Within HSE, BrCl14P3 (I4/m) is found to have a me* of 0.67 mₑ. Within HSE, Au2MgS4Sn (I-42m) is found to have a me* of 0.11 mₑ. PbO2 (Fm-3m) was studied in rSCAN (remark: doubtful: it includes the strain energy of another functional's geometry), where its formation energy per atom equals -0.9 eV/atom. Measurements on PbO2 (P42/mnm) find a formation enthalpy of -276.65 kJ/mol (298 K). Within TASK, B2O6PtSr (R-3) (-3.6% biaxial (0001) strain at constant perpendicular cell length) is found to have a hole effective mass mh* harmonically averaged over directions of 2.143 mₑ. AlInSe6Zn3 (R3) was studied in GGA-PBEsol, where its calculated minimum direct energy gap equals 1.275 eV. Within r2SCAN+rVV10, V4TiC5 (R-3m) (remark: doubtful: it includes the strain energy of another functional's geometry) is found to have a formation energy per atom of -0.7 eV/atom. CdPt5Pd2 (I4/mmm) was studied in HSE, where its mean atomic volume equals 15 A^3/atom. Within DD-PBE0, Cl10CsP2Rb3 (Pmm2) is found to have a calculated minimum direct energy gap of 5.510 eV.